monoclinic Co4 Mn2 Pt3 (No. 12); PBEsol; mean atomic volume 13 Å^3/atom
monoclinic Bi4 O9 Sc2 (No. 12); PBEsol; formation energy from the elements -1.9 eV per atom
LuSc3C3 (Cc); AM05 (remark: doubtful: it includes the strain energy of another functional's geometry); formation energy from the elements -0.5 eV per atom
cubic Ag3 Hf1 Na1 Te4 (No. 215), +2.4% strain along [001], no Poisson relaxation; r2SCAN; CBM effective mass 0.80 m₀